| Compound | Space group | Case | Theory | Remark | Result | lab value |
|---|---|---|---|---|---|---|
| trigonal WMoN2 | P-3m1 | (0001) in-plane biaxial strain of -1% | DFT-PBEsol | - | ⟨vF⟩ 7.188 10⁵ m/s | - |
| trigonal CuAlO2 (cuprous aluminate) | P3m1 | - | DFT-PBE | - | ⟨vF⟩ 1.135 10⁵ m/s | - |
| hcp magnesium metal | P6_3/mmc | under 4 GPa | RPBE+D3 | doubtful | ⟨vF⟩ 8.937 10⁵ m/s | - |
| orthorhombic In3Ga | Cmmm | under 1 GPa | DFT-PBEsol | doubtful | ⟨vF⟩ 10.81 10⁵ m/s | - |
| monoclinic AuIn3 | C2/m | (001) in-plane biaxial strain of -1.5% | PW91 | doubtful | ⟨vF⟩ 9.638 10⁵ m/s; energy relative to the unstrained structure 1.515 meV per atom | - |
| hexagonal MnTe (manganese(II) telluride) | P6_3/mmc | under 1 GPa | vdW-DF | - | ⟨vF⟩ 3.078 10⁵ m/s; maximum local spin moment 3.959 μ_B | MnTe (NiAs type, P63/mmc) at ambient pressure: ordered moment = 5 μB (for Mn) |
| Cu3Au-type PdCu3 | - | - | DFT-PBE | doubtful | ⟨vF⟩ 6.323 10⁵ m/s | - |
| 4H-Au | P63/mmc | -0.75% uniaxial strain along [0001] | DFT-PBEsol | - | ⟨vF⟩ 12.89 10⁵ m/s; energy relative to the unstrained structure 0.323 meV per atom; uniaxial normal stress (compression negative) -0.479 GPa | - |
| orthorhombic WMoNi2 | Pmm2 | biaxially strained by +1.6% in the (100) plane, cell otherwise fixed | DFT-PBEsol | doubtful | ⟨vF⟩ 3.184 10⁵ m/s | - |
| hexagonal Cu3Sn | P-6m2 | using the Au3Sn cell parameters | DFT-PBEsol | doubtful | ⟨vF⟩ 9.562 10⁵ m/s | - |
| CdTe | P63/mmc | on the lattice of MnTe | RPBE | - | ⟨vF⟩ 4.495 10⁵ m/s | - |
| CuBiTe2 | P3m1 | - | DFT-PBE | doubtful | ⟨vF⟩ 3.637 10⁵ m/s | - |
| trigonal SiSn | P-3m1 | - | DFT-PBE | - | ⟨vF⟩ 4.680 10⁵ m/s | - |
| NiBN2 | P-6m2 | - | r2SCAN+rVV10 | doubtful | ⟨vF⟩ 3.729 10⁵ m/s | - |
| L12 PtNi3 | Pm-3m | under 8 GPa | DFT (LDA) | doubtful | ⟨vF⟩ 2.221 10⁵ m/s | - |
| orthorhombic TiTaGe2 | Cmmm | under 5 GPa | DFT (LDA) | doubtful | ⟨vF⟩ 4.417 10⁵ m/s | - |
| cubic In (indium) | Fm-3m | - | DFT-PBE | doubtful | ⟨vF⟩ 13.65 10⁵ m/s | - |
| PbSe | Pm-3m | - | rev-vdW-DF2 | - | ⟨vF⟩ 4.673 10⁵ m/s; E − E_rocksalt 209.0 meV per atom | - |
| hexagonal SmGd | P6_3/mmc | - | DFT (LDA) | doubtful | ⟨vF⟩ 1.223 10⁵ m/s | - |
| hexagonal AlZn | P-6m2 | - | DFT-PBE | doubtful | ⟨vF⟩ 14.47 10⁵ m/s | - |
| L12 SnNi3 | - | - | DFT-PBEsol | - | ⟨vF⟩ 1.627 10⁵ m/s | - |
| hcp Pt | P63/mmc | - | DFT-PBE | - | ⟨vF⟩ 3.635 10⁵ m/s; E − E_fcc 61.58 meV per atom | - |
| moncheite (platinum ditelluride) | - | (10-10) in-plane biaxial strain of +2% | rev-vdW-DF2 | doubtful | ⟨vF⟩ 4.908 10⁵ m/s | - |
| InGaNSb | R3m | - | r2SCAN+D3(BJ) | doubtful | ⟨vF⟩ 4.545 10⁵ m/s | - |